Calculated properties

Compound, Space group, Case, Functional, Remark, Energy of formation [eV]
strontium yttrium rhodium antimonide Sr2YRh4Sb3, P-4m2, "V_Rh^0 defect (site 3 of 3), 30-atom cell, from the pure elements", PET-OMat-S (machine-learned potential), -, 0.9
Ge11Si, P1, "V_Ge^0 defect (site 2 of 6), 36-atom cell, Ge-rich", r²SCAN, doubtful, 3.1